[PBE0-D3(BJ)] the gas-phase reaction PF5 → PF4 + F: R(P-F_LG) in the reactant, LG = leaving group = 1.580 Å, total WMBO to the leaving ligand = 0.64, compliance-based force constant of the bond that breaks = 491 N/m, sum of Bader atomic charges over the leaving ligand in the reactant = -0.80 e, non-ZPE-corrected dissociation energy to fragments in their unrelaxed geometries = 572 kJ/mol